Computed values

* 2H-AlN, Sc–vacancy defect pair (ScAl–VN), charge -1, spin 1, about Cs symmetry, nucleus: Sc with 3 N at 2.11 to 2.16 Å, part of the defect and with the most spin: PBEsol on HSE06 geometries (remark: transition-metal guests' couplings missed their lab check; the orbital term is left out, and may be large) isotropic ⁴⁵Sc hyperfine coupling constant A_iso 0.57 MHz, axial anisotropic part b of the scandium-45 hyperfine tensor (A∥ = a + 2b) 5.34 MHz
* alpha-GaN, Sc–N defect pair (Sc_Ga–N_i), charge 0, spin 1/2, about C1 symmetry, nucleus: Sc with 5 N at 2.01 to 2.16 Å, part of the defect, 2.01 Å from the atom with the most spin: DFT-HSE06 (remark: transition-metal guests' couplings missed their lab check) isotropic ⁴⁵Sc hyperfine coupling constant A_iso -11.5 MHz, axial anisotropic part b of the scandium-45 hyperfine tensor (A∥ = a + 2b) 2.79 MHz